PET-OMat-S (machine-learned potential) gives WCrO4 (P-421m) (+3% biaxial strain in the (110) plane) (remark: doubtful: it relaxed to a cell whose proportions differ from the given one's by over 8%) an average volume per atom of 11.8 Å³ per atom.